4H-S2Sn (P63mc), P_S center (site 1 of 2), substituted fraction x = 1/16; HSEsol; calculated energy gap between occupied and unoccupied states 0.434 eV; net spin magnetisation per cell 1 μ_B; maximum local spin moment 0.265 μ_B
(001) Mo2Si6W surface (C222), 6.6 Å thick; LDA; WF 4.5 eV
D023 ZrAl3 (I4/mmm), (100) surface, 6.0 Å film; r²SCAN; DOS near EF (about ±0.2 eV) 0.593 states/eV per atom
Co6TaTi (P4/mmm), Hf_Ta center, substituted fraction x = 1/4; GGA-PBEsol; DOS near EF (about ±0.4 eV) 1.184 states/eV per atom
BiO3Ru (R3c); r²SCAN (remark: doubtful: it includes the strain energy of another functional's geometry); formation energy -1.0 eV/atom
Cd2CsF6Rb (Fm-3m); PBE+SOC; electron effective mass 0.42 m0
Ru, (001) surface slab, approximately 9 Å thick, with Pt on the outermost Ru sites; r²SCAN; DOS near EF (about ±0.2 eV) 0.997 states/eV per atom
B4C2HgSi2Zn (Pm); GGA-PBEsol; D_calc 5.008 g/cc; average nearest-neighbor distance ⟨dNN⟩ 1.866 angstrom; a 3.947 angstrom; unit cell dimension b 2.892 angstrom; c-axis lattice parameter 11.31 angstrom; conventional unit-cell parameter β 90.54 deg
(0001) alpha-quartz GeO2 surface, 7.5 Å thick; HSE06@PBE; calculated band gap 4.8 eV; vs expt.: bulk GeO2 (hexagonal, quartz type, P3121): band gap 6.6 eV
SnSi2 (P-3m1), (11-20) surface, 8.3 Å film, hydrogen-capped; HSE; calculated minimum direct band gap 1.859 eV
BiSbSeTe2 (C2/m); r2SCAN+D3(BJ); formation energy -0.3 eV/atom
Ba3SiO5 (I4/mcm); SCAN (remark: doubtful: it includes the strain energy of another functional's geometry); formation energy -3.2 eV/atom
S3SeTaW (P3m1), Sb_S center (site 3 of 6), x_Sb = 16.7%; r2SCAN+D3(BJ); a 3.254 angstrom; c-axis lattice parameter 25.99 angstrom; mean dopant–neighbour distance over the 3 closest atoms 2.983 angstrom; per-atom volume change ΔV/V0 2.881 %
(11-20) 2H-Ag surface, 8.8 Å thick; MS2; WF 4.2 eV; vs expt.: Ag (Fm-3m): work function 4.74 eV
RuPt (P-6m2), (11-20) surface, 5.5 Å film; LDA (remark: doubtful: it includes the strain energy of another functional's geometry); specific surface energy 2.9 J/m2
Al2Sb2TiZr (F222), V_Ti⁰ center, relative to the pure elements, supercell of 36 atoms; MACE-MPA-0 (machine-learned potential); E_form 1.7 eV
HgZnSSe (P3m1), (11-20) surface, 10.1 Å film; HSE; electron affinity 4.1 eV
Se2V (P-3m1), two-dimensional structure, layer number N = 1; vdW-DF-cx; DOS near EF (about ±0.2 eV) 0.640 states/eV per atom; spin polarisation near the Fermi level -15.24 %; maximum local spin moment 0.445 μ_B
ordered Mg0.5Zn0.5O (P4/mmm); HSE; calculated band gap 3.2 eV; vs expt.: Mg0.5Zn0.5O (alloy): band gap 4.5 eV (film, metastable solid solution)
ordered Ta0.5Nb0.5P (Imm2); GGA-PBEsol; formation energy -1.1 eV/atom
orthorhombic PtSi (Pnma), (010) surface, 7.3 Å film; PW91; WF 4.9 eV; vs expt.: PtSi (Pnma): work function 5.4 eV (300 K)
La2O7Ti2 pyrochlore, Sb_Ti center, substituted fraction x = 1/8; GGA-PBEsol (remark: doubtful); energy of substitution 5.9 eV
(11-20) ordered Mg0.5Zn0.5Se surface (R3m), 8.1 Å thick; LDA; electron affinity 3.9 eV
GeHfO8SiZr (I-4m2), V_O⁰ center (next to 1 Si), relative to the pure elements, supercell of 36 atoms; GGA-PBE (remark: doubtful: it includes the strain energy of another functional's geometry); E_form 5.5 eV
PdPtTe4 (P21/c); GGA-PBEsol; cell volume per atom 24 Å³/atom
(010) CaGaPt surface (Pnma), 4.4 Å thick; GGA-PBEsol; WF 2.8 eV
InGa2P3 (Cm), Ge substituting for P (next to 3 Ga and 1 In), under -3.6% of biaxial strain in the (11-20) plane ({110} on the underlying cubic axes), 1 in 12; GGA-PBE; a 6.677 angstrom; unit cell dimension b 4.131 angstrom; c-axis lattice parameter 9.479 angstrom; mean dopant–neighbour distance over the 4 closest atoms 2.464 angstrom; per-atom volume change ΔV/V0 0.819 %
(100) CaO6Ta2 surface (P42/mnm), 9.8 Å thick; HSE; ionization potential (IP) 8.7 eV
(010) CoGeNiSi surface (Pmn21), 10.6 Å thick; GGA-PBE; specific surface energy 2.0 J/m2
Lu2AlGaB8 (Amm2), (010) surface, 9.2 Å film; GGA-PBEsol; DOS near EF (about ±0.2 eV) 0.343 states/eV per atom
CGe2Si5 (I-4), Li_i⁰ center, relative to the pure elements, supercell of 32 atoms; GGA-PBE; E_form 0.4 eV
defect chalcopyrite CdIn2Se4 (I-4); r²SCAN; a 5.942 angstrom; c-axis lattice parameter 11.66 angstrom; vs expt.: a = 5.81 Å (β, 300 K)